{"formula": "HfSn4S6Se4", "sg": "P3m1, #156", "case": "-1.5% biaxial strain in the (0001) plane", "xc": "PET-OMat-S+D3(BJ) (machine-learned potential)", "lowest q = 0 optical phonon frequency ν_opt (minus sign if imaginary) [cm-1]": 13.86}
{"formula": "zirconium mercury selenide (ZrHgSe2)", "sg": "R3m, #160", "xc": "HSE", "calculated lowest direct bandgap [eV]": 0.730}